Within r2SCAN+rVV10, the band of the antisymmetric Mo-Cl stretch of Cl bonded to Mo (one mode per cell) at the reacting site before the step O-MoCl4* + SiH4 → O-MoHCl3* + SiH3Cl (earlier: MoCl5 binds at O-H and loses Cl as HCl) on OH-terminated α-cristobalite SiO2(101) with 4.9 single Si-OH groups per nm² (1.6 nm² cell) is found to have a ⟨d⟩ of the stretching bonds of 2.246 Å and a longitudinal Cartesian force constant between the bonded atoms of 14.7 eV/Å².